{"compound": "Ba₂ZrS₄", "space_group": "Cmce, orthorhombic", "method": "r2SCAN", "energy of formation [eV/atom]": -2.2}
{"compound": "beryllium titanate", "space_group": "Cmcm, orthorhombic", "method": "HSE06", "net moment [μB/atom]": 0.0}